DFT results

When orthorhombic CaReO4Cl·2H2O (Cmcm) is calculated with r²SCAN shifted to the HSE06 gap, the optical absorption edge at 1 μm⁻¹ (direct transitions only) is 4.93 eV, the calculated E_onset − E_g is 0.34 eV, the optical absorption edge at 10 μm⁻¹ (direct transitions only) is 5.71 eV, the α_direct at λ = 589 nm is 0.00 per μm and the limiting efficiency of a 0.5-micrometre-thick solar cell based on the direct absorption spectrum is 0.0 %.
When monoclinic Cs2N2Br (C2/m) is calculated with r²SCAN+rVV10, the CBM effective mass is 3.00 m_e.
When CaPd5Sb3 (Cmcm) is calculated with DFT-r2SCAN, the V/N is 21.0 Å3/atom.
We ran DFT-r2SCAN on orthorhombic Sn8AuLa4 (Pmm2) and found that its worst-axis resistivity scaling figure of merit ρ_0 × λ is 135 ×10⁻¹⁶ Ω m².
When rhombohedral Pt8MgSr3 (R3m) is calculated with DFT-r2SCAN, the NN Pt–Pt separation is 2.68 Å, the shortest Mg–Pt bond length is 3.09 Å and the shortest Sr–Pt bond length is 3.11 Å.
When tetragonal InAuTiZr (P4mm) is calculated with DFT-r2SCAN, the magnetic moment per atom is 0.20 Bohr magnetons per atom.
When orthorhombic RhOsLaB2 (F222) is calculated with DFT-r2SCAN, the absorptive part ε_2 of the interband dielectric function averaged from 800 to 2500 nm is 20.
We ran DFT-r2SCAN on tetragonal AuNiY2C (P4/mmm) and found that its DOS(E_F) (with SOC) is 0.67 per eV per atom.
When Ag2ZnSeBr2 (Cmc21) is calculated with r²SCAN+rVV10 shifted to the HSE06 gap, the RI (long-wavelength limit) is 2.17, the high-frequency dielectric constant is 4.70, the 589 nm refractive index is 2.29, the long-wavelength Δn is 0.084, the birefringence at 589 nm is 0.109 and the optical absorption edge at 1 μm⁻¹ (direct transitions only) is 2.51 eV.
We ran DFT-r2SCAN on orthorhombic GaNi3La4 (Pmm2) and found that its bulk modulus is 49 GPa.
When monoclinic SrKPSe4 (P21/m) is calculated with r²SCAN+rVV10, the electron effective mass along the b axis is 0.52 m_e, the electron effective mass at 9° from the c axis is 0.86 m_e and the effective mass of conduction electrons along a direction inclined 9° to the reciprocal lattice vector a* is 1.6 m_e.
When monoclinic PuK2Cs2O6 (C2/m) is calculated with r²SCAN+SOC, the VB spin splitting is 0.00 meV, the linear spin-splitting coefficient for holes is 0.00 eV Å, the magnitude of the conduction-band spin splitting is 0.00 meV and the spin-splitting parameter α of the conduction band is 0.00 eV Å.